DFT results

When neodymium ruthenium silicide (NdRuSi2) (#11) is calculated with r2SCAN meta-GGA, the maximum ρλ over the transport axes is 27.7 ×10⁻¹⁶ Ω m².
We ran r2SCAN meta-GGA on Hf4Nb2C3S3 (#15) and found that its maximum ρλ over the transport axes is 38.2 ×10⁻¹⁶ Ω m².